First-principles data

S2SeZr2 (C2/m) by r2SCAN, from the optical spectrum → ω_p,intra 3.64 eV
AlLa2Ni4Si3(112) surface (P-4m2), NSP calculation by r2SCAN meta-GGA → surface energy γ 1.4 J/m2
strontium nickelate (SrNiO3) (P6_3mc) by r2SCAN meta-GGA → net magnetization 0.0 μ_B/atom
As2Sb2Th3 (I2_13) by r2SCAN+rVV10, harmonic → one-dimensional root-mean-square displacement of antimony at 298 K from dispersion-corrected r2SCAN 0.0765 angstrom
Ga2S2Te(021) surface (Cc) by r2SCAN+rVV10 → surface energy γ 0.5 J/m2
Ga2(C8H22N2)(PO4)2F2 (P-1), NSP calculation by r2SCAN+D4 → mean atomic volume 9 Å³ per atom
BaO6W2 (C2/m) by r2SCANh, of the electrons alone, at long wavelengths → optical birefringence 0.576, refractive index 2.097
BiInO4 (Cmmm) by r2SCAN meta-GGA → net magnetization 0.0 μ_B/atom
GaIrSr2 (R3m) by r2SCAN meta-GGA → density 5.50 g/cm³, formation energy with respect to competing phases -38 meV atom⁻¹, cohesive energy E_c 3.90 eV per atom, density of states at the Fermi energy 0.60 per eV per atom
rocksalt yttrium monotelluride by r2SCAN meta-GGA → spectral bandwidth of optical hyperbolicity 0.00 eV, C* 44, lightness in CIE L*a*b* colour space 60, redness (a*) 17, yellowness (b*) 41, smallest principal plasma frequency ħω_p 5.82 eV
CsCl-type MgRh (Pm-3m) by isotropic Eliashberg theory in r2SCAN → r2SCAN-based isotropic Migdal–Eliashberg critical temperature corrected for spin-orbit interaction where applicable 0.0 K
Ca5O6Zn (C2/m) by r2SCAN meta-GGA → density 3.84 g/cm³, formation energy with respect to competing phases 57 meV atom⁻¹, cohesive energy E_c 5.30 eV per atom
6H-Ba3O9SrTa2 by r2SCAN meta-GGA → ΔE_f -3.3 eV per atom
Ag7F31Zr6 (R-3) by PBE0 → calculated band gap 5.7 eV
GdAuTe2 (P-421m) by HSE06 hybrid DFT → calculated E_g^dir 0.90 eV, calculated E_g (with SOC) 0.73 eV
GaO3Sc (C2/m) by HSE06, on the structure from r2SCAN → optical dielectric constant ε_∞ calculated with HSE06 3.60